Simulation summary

Calculations on an SnS-type monolayer of SnS (at -2% biaxial strain, in a form that is relaxed from a start with the two planes slid opposite ways, and the metals close together between the chalcogens, on the polar form's lattice) with r2SCAN+rVV10 (remark: not checked against measurements) yield an energy difference ΔE relative to the polar phase of 454.88 meV per 4-atom cell.